Calculated properties

Within PBEsol, the point defect Sb_Pb in NbO6Pb2Ti [P4/mmm, no. 123] (site fraction 1/8) is found to have a substitution energy E_sub of 1.79 eV.
Co substituting for Ir in Ca3Ir4Si4 [I-42m] (1 in 12) was studied in MACE-MPA-0 (machine-learned potential), where its substitution energy E_sub equals 0.76 eV.
Within LDA, O substituting for Se in Cu2ZnSnSe4 [I-42m] (1 in 16) (remark: doubtful: it includes the strain energy of another functional's geometry) is found to have a substitution energy E_sub of -0.97 eV.
Si substituting for Al in B2 CoAl [Pm-3m] (1 in 16) was studied in PET-MAD-S 1.6 (machine-learned potential), where its substitution energy E_sub equals 0.02 eV.
The point defect Ag_Hg (site 5 of 5) in ordered HgSe0.2Te0.8 [Cm, no. 8] (site fraction 1/15) was studied in PBEsol, where its substitution energy E_sub equals 0.42 eV.
Within HSE06, the point defect Co_In in pyrochlore indium digermanate (site fraction 1/8) is found to have a substitution energy E_sub of 1.97 eV.
Within HSE06, the point defect As_S (site 3 of 3) in AgLa3S7Sn [P6_3, no. 173] (site fraction 1/28) (remark: doubtful: it includes the strain energy of another functional's geometry) is found to have a substitution energy E_sub of 2.67 eV.
Within LDA, Cu substituting for Si in NiSi2 [Fm-3m] (1 in 32) (remark: doubtful: it includes the strain energy of another functional's geometry) is found to have a substitution energy E_sub of -0.57 eV.
Within r2SCAN+D3(BJ)-ATM, the point defect In_Sn in Hf5Sb2Sn [C2/c, no. 15] (site fraction 1/4) is found to have a substitution energy E_sub of 0.14 eV.
Within r2SCAN, the point defect Mn_Co in BCaCo2P [I4mm, no. 107] (site fraction 1/10) is found to have a substitution energy E_sub of 0.56 eV.
Within HSE06, Sb substituting for P (site 3 of 5) in Mo8P5 [Pm] (1 in 10) (remark: doubtful: it includes the strain energy of another functional's geometry) is found to have a substitution energy E_sub of 3.04 eV.
The point defect Cd_Ca in CaS2Sc [R-3m, no. 166] (site fraction 1/7) was studied in SevenNet-0 (machine-learned potential), where its substitution energy E_sub equals 2.85 eV.
Within MS0, the point defect Sn_Si (site 1 of 4) in Ge5Si7 [P-4m2, no. 115] (site fraction 1/28) (remark: doubtful: it includes the strain energy of another functional's geometry) is found to have a substitution energy E_sub of 0.49 eV.
Within LDA, the point defect As_Te in P2Pd7SnTe2 [I4/mmm, no. 139] (site fraction 1/4) (remark: doubtful: it includes the strain energy of another functional's geometry) is found to have a substitution energy E_sub of 0.60 eV.
The point defect I_Te (site 1 of 5) in CdHg5SeTe5 [P1, no. 1] (site fraction 1/10) was studied in LDA (remark: doubtful: it includes the strain energy of another functional's geometry), where its substitution energy E_sub equals -0.21 eV.
Within r2SCAN+SOC, the point defect Al_As in AsSn2Te [R3m, no. 160] (site fraction 1/7) (remark: doubtful: it includes the strain energy of another functional's geometry) is found to have a substitution energy E_sub of 0.82 eV.
Within PBEsol, the point defect Ga_Sn in Fe2SnTa [Fm-3m, no. 225] (site fraction 1/8) (remark: not the ground state) is found to have a substitution energy E_sub of -0.68 eV.
Ga substituting for In (site 2 of 2) in Sc12ZrIn3 [P4/mmm] (1 in 6) was studied in r2SCAN+D3(BJ)-ATM (remark: doubtful: it includes the strain energy of another functional's geometry), where its substitution energy E_sub equals 0.14 eV.
The point defect As_Si in dipalladium silicide [Fm-3m, no. 225] (site fraction 1/8) was studied in revTPSS (remark: doubtful: it includes the strain energy of another functional's geometry), where its substitution energy E_sub equals 1.12 eV.
Bi substituting for Sb in Al4As3Sb [I-42m] (1 in 4) was studied in r2SCAN+D3(BJ) (remark: doubtful: it includes the strain energy of another functional's geometry), where its substitution energy E_sub equals 0.63 eV.
The point defect S_Se in CdSe4Y2 [I4_1/amd, no. 141] (site fraction 1/16) was studied in SevenNet-0+D3(BJ) (machine-learned potential), where its substitution energy E_sub equals -0.42 eV.
The point defect Sn_Sb (8-fold site) in uranium diantimonide [P4/nmm, no. 129] (site fraction 1/16) was studied in MACE-MPA-0 (machine-learned potential), where its substitution energy E_sub equals 0.28 eV.
Within r2SCAN+D3(BJ)-ATM+SOC, the point defect N_Se (next to 3 Mg and 3 Sc) in MgScSe2 [P-3m1, no. 164] (site fraction 1/18) (remark: doubtful: it includes the strain energy of another functional's geometry) is found to have a substitution energy E_sub of 0.66 eV.
Within HSE06, the point defect Ge_P in Au2KPSe4 [I222, no. 23] (site fraction 1/4) (remark: doubtful: it includes the strain energy of another functional's geometry) is found to have a substitution energy E_sub of 0.20 eV.